First-principles data

| Crystal | Symmetry | Functional | Vibrational Helmholtz free energy at 50 K [meV atom⁻¹] | Vibrational Helmholtz free energy at 100 K [meV atom⁻¹] | Vibrational Helmholtz free energy at 200 K [meV atom⁻¹] | Vibrational Helmholtz free energy at 298 K [meV atom⁻¹] | Vibrational Helmholtz free energy at 600 K [meV atom⁻¹] | Vibrational Helmholtz free energy at 1000 K [meV atom⁻¹] |
|---|---|---|---|---|---|---|---|---|
| Ca2CuRh3O8 | Cm | r2SCAN | 66 | 65 | 57 | 41 | -42 | -208 |